When a surface Rh atom (bonded to 9 Rh, and to C and Al of the adsorbate; 0.2 Å above the adsorbate-free surface's top heavy atom) beside reacted AlHMe2 (split into C2H6Al (on Rh) and H (on Rh)) on uncovered (111) face of rhodium (surface coverage 1.01 nm⁻²) is calculated with r2SCAN+rVV10 (remark: other products may be lower), the minimum bond distance r_min(Rh–Rh) is 2.66 angstrom, the upper end of the Rh–Rh bond-length range is 2.83 angstrom, the rhodium–carbon bond distance to the adsorbate is 2.14 angstrom and the rhodium–aluminum bond distance to the adsorbate is 2.49 angstrom.